Crystal, Symmetry, Functional, Result
Li4SrAs2, R-3m, r²SCAN, harmonic mean of the directional hole effective masses 0.395 mₑ
Cr₄SeS₇, Cm, r2SCAN+rVV10, harmonic mean of the directional hole effective masses 1.724 mₑ; Voigt–Reuss–Hill shear modulus 28.43 GPa; Young's modulus E in the Hill approximation 72.04 GPa; maximum phonon frequency at Γ (simulation cell) 514.6 cm⁻¹; mixing enthalpy with respect to P63/mmc CrS₂ and P63/mmc CrSe₂ 1.970 meV/atom; isotropic Poisson ratio (VRH) 0.267